{"formula": "trigonal CaMnF₆", "sg": "#149", "xc": "PBEsol", "V/N [Å³/atom]": 14}
{"formula": "tetragonal SrAgAl₃Ga₃", "sg": "#99", "case": "-1% equibiaxial strain in (100)", "xc": "r2SCAN", "remark": "doubtful", "electronic density of states near the Fermi level (within about 0.2 eV) [states/eV per atom]": 0.225}
{"formula": "Y5O7", "sg": "C2/m", "xc": "LDA", "electronic density of states near the Fermi level (within about 0.4 eV) [states/eV per atom]": 0.131}
{"formula": "monoclinic Cu₂GeSeS₂", "sg": "#9", "xc": "PBEsol", "unit-cell edge length a [Å]": 6.514, "unit-cell edge length b [Å]": 11.32, "unit cell dimension c [Å]": 6.519, "density [g/cm³]": 5.012, "nearest-neighbor distance averaged over all atoms [Å]": 2.263, "conventional unit-cell parameter β [deg]": 109.1}